CoTi3Sn2P6O24 [P1]; r²SCAN+U; magnetization M: 0.08 μ_B/atom
BaRh2Sn2 [Fddd]; DFT (r2SCAN); mean Ba Bader volume: 27.8 Å^3; mean Rh Bader volume: 24.0 Å^3; mean Sn Bader volume: 25.4 Å^3
Sn2SrBa2As4 [C2/m]; r²SCAN+rVV10; number of electrons in occupied 5p states per Ba atom: 6.0; centroid of the occupied Ba 5p PDOS (EF = 0): -14.48 eV; number of electrons in occupied 5s states per Sn atom: 1.5; centroid of the occupied Sn 5s PDOS (EF = 0): -7.62 eV; number of electrons in occupied 5p states per Sn atom: 2.4; number of electrons in occupied 4s states per As atom: 1.8
ScRh3O6 [Cmmm]; DFT (r2SCAN); Sc 3d partial density of states at the Fermi level per eV per Sc atom: 0.023; Rh 4d partial density of states at the Fermi level per eV per Rh atom: 0.80; O 2p partial density of states at the Fermi level per eV per O atom: 0.17
Ga2ZnBa [R-3m]; DFT (r2SCAN); bare Drude plasma energy: 4.33 eV; minimum Drude plasma frequency over polarization directions: 3.13 eV; energy of the lowest-lying plasmon: 10.59 eV; −Re(ε)/Im(ε) at a wavelength of 633 nm: 0.03; solar absorptance αs (opaque): 46 %; light transmittance τv of a 10 nm layer: 30 %
Zr2Y2N3 [C2/m]; DFT (r2SCAN); CIELAB lightness L*: 69; CIELAB a*: -2; colour coordinate b*: 2; CIELAB chroma C*: 3
BiBaAs [C2/m]; r²SCAN+rVV10; resistivity–mean free path product along the worst axis: 111 ×10⁻¹⁶ Ω m²
BiPd2Ti [P4/mmm]; DFT (r2SCAN); interband part of Im ε(ω) at a photon energy of 0.5 eV: 25; interband part of Im ε(ω) at a photon energy of 0.75 eV: 18; interband part of Im ε(ω) at a photon energy of 1 eV: 20; interband part of Im ε(ω) at a photon energy of 1.25 eV: 32; interband part of Im ε(ω) at a photon energy of 1.5 eV: 29; interband part of Im ε(ω) at a photon energy of 2 eV: 30
In2Pd2Zr [Pmmn]; DFT (r2SCAN); zz component of the Zr electric-field-gradient tensor in its principal axis system: -6.41 ×10²¹ V/m²; Zr quadrupolar asymmetry parameter ηQ: 0.55; size of the Zr NMR quadrupolar coupling CQ: 27.3 MHz; highest Zr NQR frequency: 7.77 MHz
In5Co2Sc4 [P2/m]; DFT (r2SCAN); E_f: -0.44 eV atom⁻¹
Al2WTi5 [I4/mmm]; DFT (r2SCAN); DOS(EF): 0.45 per eV per atom
Cu3OsCl8 [C222]; DFT (r2SCAN); E_f: -0.65 eV atom⁻¹
GaZn3LuO6 [R3m]; DFT (r2SCAN); effective mass of conduction electrons within the a–b plane: 0.29 m0; electron effective mass along c: 0.36 m0
trigonal Fe3B7O13Cl boracite; r²SCAN+U shifted to the HSE06 gap; n(E ⊥ c) at 589 nm: 1.77; index of refraction for c-polarized light (589 nm): 1.74; vs experimental value: refractive index = 1.755 (congolite, at 589 nm, in the basal plane), refractive index = 1.731 (congolite, at 589 nm, along c)
Sc2NiAs [Amm2]; DFT (r2SCAN); compression modulus: 110 GPa
Sr2SbO2Se2 [C2/m]; DFT (r2SCAN); interband part of Im ε(ω) at a photon energy of 3 eV: 2.5; interband part of Im ε(ω) at a photon energy of 5 eV: 7.2
AlFeCu2O4 [P-3m1]; r²SCAN+U; DOS effective mass md* of the conduction band: 3.9 m0; CB effective density of states at room temperature: 2e+20 cm⁻³; energy of the next same-spin conduction band above the lowest conduction band: 0.11 eV; effective mass of holes: 5.0 m0; hole density-of-states effective mass: 17 m0; effective density of states for holes at room temperature: 1.7e+21 cm⁻³
Rb4OCl [C2/c]; r²SCAN+rVV10; number of interstitial electrons per formula unit: 0.08
RbGdSiSe4 [P21]; r²SCAN+rVV10; mh* (∥ b): 0.34 m0; mh* (6° from a): 4.6 m0; mh* (6° from c*): 12 m0
AuPdRhBa6 [P-31c]; DFT (r2SCAN); plasma energy: 1.92 eV; rms band velocity at the Fermi level: 3.18 ×10⁵ m/s; ρ0 × λ: 46.5 ×10⁻¹⁶ Ω m²; minimum plasma frequency: 1.86 eV; largest intraband plasma frequency: 1.94 eV; product of resistivity and electron mean free path along the most favourable axis: 46.3 ×10⁻¹⁶ Ω m²
BaFePO4F2 [P2_1/c]; hybrid DFT (HSE06); calculated bandgap energy: 3.67 eV
C4H16In2N2S7Sb2 [C2/c]; r²SCAN+rVV10; B/G ratio: 1.77; longitudinal sound velocity vL: 3.18 km s⁻¹; shear wave velocity: 1.80 km s⁻¹; average acoustic velocity: 2.01 km s⁻¹; Debye temperature: 246 K; minimal lattice thermal conductivity (k_min): 0.64 W/(m K)
PtCo3 [P4/mmm]; DFT (r2SCAN); calculated SOC-corrected band gap: 0.00 eV
MgScCrS4 [Imma]; DFT (r2SCAN); me*: 1.00 m0